Computed values

NiGa3(NO2)4(NO3)16 in P1, (010) slab by r2SCAN+rVV10 (remark: perhaps lowered by a distortion) => surface energy 0.2 J/m^2
NaInSe2 in I-42d, (110) slab by r2SCAN+rVV10 => surface energy 0.5 J/m^2
Rh4Be3Si in I4/mmm, (114) slab by r2SCAN meta-GGA => surface energy 2.5 J/m^2
Ta5W in C2/m, (40-1) slab by r2SCAN+rVV10 => surface energy 3.2 J/m^2
Dy5Hg2Sn in I4/mcm, (100) slab by r2SCAN meta-GGA => surface energy 1.1 J/m^2
Ni4Si in I4/m, (110) slab, non-spin-polarized by r2SCAN meta-GGA => surface energy 2.4 J/m^2
6H-BaFeO3, (10-13) slab by r2SCAN meta-GGA => surface energy 1.0 J/m^2
Ca3Ga3N5 in P-1, (-111) surface by DFT-LDA => surface energy 1.3 J/m^2
BiScSe3 in P21/m, (10-2) surface by r2SCAN+rVV10 => surface energy 0.5 J/m^2
Mn3Ge5Br16 in C2/m, (20-1) slab by r2SCAN meta-GGA (remark: perhaps lowered by a distortion) => surface energy 0.1 J/m^2
ordered In0.2Al0.8Sb in Imm2, (100) slab by r2SCAN meta-GGA => surface energy 0.6 J/m^2
ScGe3 in Cmcm, (021) slab by r2SCAN+rVV10 => surface energy 1.2 J/m^2
FeCoGe4 in Cmmm, (201) slab by r2SCAN meta-GGA => surface energy 1.2 J/m^2
Y6Bi17NiO36 in P1, (110) slab by r2SCAN meta-GGA (remark: perhaps lowered by a distortion) => surface energy 0.5 J/m^2
Ca7Zn24SnO32 in P1, (-111) surface by r2SCAN meta-GGA => surface energy 0.8 J/m^2
CaMo2O4 in Fd-3m, (100) slab by r2SCAN+U+rVV10 => surface energy 1.5 J/m^2
Sc5Ge4 in Cmce, (100) slab by r2SCAN meta-GGA => surface energy 1.2 J/m^2
Pd6Si in Cmcm, (001) surface by r2SCAN meta-GGA => surface energy 1.6 J/m^2
CaAu3Sn2 in Pnma, (301) slab by r2SCAN meta-GGA => surface energy 0.6 J/m^2
WGe2 in P6222, (11-20) surface by r2SCAN meta-GGA => surface energy 1.1 J/m^2
ordered BeSn0.5Ge0.5P2 in I-4, (211) slab by r2SCAN meta-GGA (remark: may be polar) => surface energy 1.2 J/m^2
Ta8Nb3W2 in P-1, (11-3) slab by r2SCAN meta-GGA => surface energy 2.6 J/m^2
LiPd6Pb in Fm-3m, (100) slab by r2SCAN meta-GGA => surface energy 1.3 J/m^2
LiDy2Ir2 in Immm, (112) slab by r2SCAN meta-GGA => surface energy 1.3 J/m^2